Computed values

r2SCAN+rVV10 predicts that the (112̄0) surface of CdPbSeTe [R3m] (8.5 Å thin film) has an ionization potential of 5.0 eV.

DFT (LDA) gives the (0 0 1) surface of β-cobalt (8.7 Å thin film) a calculated bandgap of 0.0 eV. In experiments on bulk Co (A1, Fm-3m), the band gap is 0 eV (metallic, no gap).

DFT-PBEsol gives O₆Sr₂TiZr [P4mm] a highest zone-center phonon frequency of the computed cell of 810.8 cm⁻¹.

SCAN predicts that Hf₂MoSe₈W [Pmm2] has an electronic density of states near the Fermi level (within about 0.4 eV) of 0.463 states/eV per atom.

PET-OMAD-S (machine-learned potential) predicts that the (1 0 0) surface of HfNZr [Pmn2₁] (4.9 Å thin film) has an E_surf of 2.3 J m-2.

DFT-r2SCAN gives Sn substituting for P in SrCuP [P63/mmc] (1 in 8) an a-axis lattice constant of 4.142 Å, a unit-cell parameter c of 8.671 Å, a mean distance between the dopant and its 3 nearest neighbours of 2.552 Å and a relative change in volume per atom of 3.767 %.

DFT-r2SCAN predicts that Ni2Pt4Ge3 [Amm2] has an electronic density of states near the Fermi level (within about 0.4 eV) of 0.305 states/eV per atom.

DFT (LDA) predicts that the (112̄0) surface of PbSeSnTe [R3m] (4.4 Å thin film) has an electron affinity χ of 3.9 eV.